Computed values

LDA run on rock-salt MgO supercell with 1 of its 16 Mg atoms replaced by Zn, fully optimized at 0 GPa (remark: not checked against measurements) finished: energy with respect to 0.937 rock-salt MgO + 0.063 wurtzite ZnO = 10.5 meV per formula unit